DFT results

Formula & Method & La-S distance (centre to ligand) [Å] & Intrinsic atomic orbital charge on the central La [e] & Bader charge on the central La [e] \\
\hline
gaseous La(SMe)3 & PBE0-D3(BJ) & 2.664 & 0.91 & 1.90 \\